Computed values

Q: What does DFT (r2SCAN) give for the francium copper fluoride Fr2Cu2F7 in C2/m?
A: The sizes of spin moments (with spin-orbit coupling, Cu) is 0.38 μB and the net spin moment (with spin-orbit coupling) is 1.00 μB per formula unit.

Q: What does r2SCAN+U shifted to the HSE06 gap give for GeV(BO3)2 in R-3?
A: The refractive index at 589 nm (across c) is 1.89 and the refractive index at 589 nm (along c) is 1.81.